Computed values

Task: estimate the PET-OMat-S (machine-learned potential) result for Ge6SSe4Te (P3m1, trigonal).
Answer: formation energy -0.20 eV/atom

Q: What does DFT (PBEsol) give for Sc2SbS (Pmmn, orthorhombic)?
A: The formation energy is -1.43 eV/atom.

Q: What does DFT-LDA give for La4Sc2O (I4/mmm)?
A: The formation energy is -0.63 eV/atom.

Q: What does TM give for TiCoGe (P-62m, hexagonal)?
A: The formation energy is -0.70 eV/atom.

Q: What does r2SCAN+D4 give for Ag2Zn2AlGaSe6 (P1, triclinic)?
A: The formation energy is -0.68 eV/atom.

Task: estimate the BEEF-vdW result for Sr3Mg3SeTeS4 (C2, monoclinic).
Answer: formation energy -1.66 eV/atom

Task: estimate the HSE06 hybrid DFT result for AuCu2Li (I-4m2, tetragonal).
Answer: formation energy -0.20 eV/atom

Q: What does DFT (PBEsol) give for Au6InAl (P4/mmm)?
A: The formation energy is -0.17 eV/atom.

Task: estimate the SCAN result for Pb2SnS2Te (I4/mmm, tetragonal) (remark: doubtful: it includes the strain energy of another functional's geometry).
Answer: formation energy -0.41 eV/atom

Task: estimate the SevenNet-0 (machine-learned potential) result for CrMo4Ni (P3m1).
Answer: formation energy 0.07 eV/atom

Task: estimate the vdW-DF result for LuMoO4 (C2/c) (remark: doubtful: it includes the strain energy of another functional's geometry).
Answer: formation energy -2.83 eV/atom

Task: estimate the rMS-RPBEl result for NaBaTiBiO6 (F-43m, cubic).
Answer: formation energy -1.92 eV/atom